Calculated properties

Within HSE12s, Ba2SrCu3As3 (R32) (R32 order with 42% unlike pairs) (remark: doubtful: it includes the strain energy of another functional's geometry) is found to have a relative energy taking the R32 atomic ordering with 67% unlike-species pairs as zero of -3.694 meV atom⁻¹.